First-principles data

tetragonal CrZrN2 (P4/mmm), (110)-oriented surface, 8.8 Å thick layer by GGA-PBEsol → E_surf 1.33 J m-2
orthorhombic ZrTa2C3 (Immm), (001)-oriented surface, 19.3 Å thick layer by vdW-DF-cx (remark: doubtful: it includes the strain energy of another functional's geometry) → E_surf 4.21 J m-2